1. product complex of the gas-phase protolysis Cu(dmap)2 + HCOOH → Cu(HCOO)(dmap) + Hdmap, doublet; Hdmap: 1-dimethylamino-2-propanol, dmap: 1-dimethylamino-2-propoxide: ωB97M-V//ωB97X-D3(BJ) (remark: not checked against measurements) H_rel (298 K, separated reactants as zero) -109.7 kJ/mol
2. amorphous SiO2 bearing 4.1 OH groups per square nanometer, surface O atom (bonded to Si, and to Zr of the adsorbate; 0.4 Å below the adsorbate-free surface's top heavy atom; one of 2 alike) beside the adsorbed product of the step O-H* + O-Zr(NEtMe)3* → (O)2Zr(NEtMe)2* + HNEtMe (earlier: Zr(NEtMe)4 binds at O-H and loses NEtMe as HNEtMe), adsorbed at an areal density of 0.69/nm²: r²SCAN+rVV10 (remark: one small patch, and a learned potential made the glass; the surface is metastable, as it has a lower form; the product may have lower forms) oxygen–silicon bond length 1.60 Å, substrate–adsorbate bond distance d(O–Zr) 2.03 Å